1. LaAlO3 with an amorphous structure, reaction La-O + H2O → La-OH + H-O of one molecule with one La-O bond, at one 2.5 Å bond picked as typical, with the attacked La bonded to 8 O, and the leaving O to 1 Al and 3 La at angles of 92°, 98° and 104° to the bond, before the molecule comes: r2SCAN+rVV10 (remark: a learned potential made the glass) Bader charge of the attacked La 2.16 e, Bader charge of the leaving O -1.51 e